First-principles data

N2H4* → NH2NH* + H* on Mo(321) precovered with 12.6 NH/nm², surface cell area 1.11 nm² / harmonic transition-state theory on RPBE//rev-vdW-DF2 / log10(k1/s⁻¹), forward step, T = 200 °C: 7.1 / log10(k1/s⁻¹), forward step, T = 300 °C: 8.1 / log10(k1/s⁻¹), forward step, T = 400 °C: 8.8 / log10 kb (s⁻¹ per site, unit coverages) at 300 °C: -2.3
YAG garnet, chromium atom occupying an yttrium lattice site (Cr_Y) / r²SCAN with HSE06 band edges (remark: less sure for a partly filled d or f shell; the carriers may be the host's own; a charge may not be stable; the host's gap may be too narrow; this method missed its lab check) / (2+/+) level relative to the valence band maximum: 0.57 eV / (2+/+) level's depth below the conduction band minimum: 5.69 eV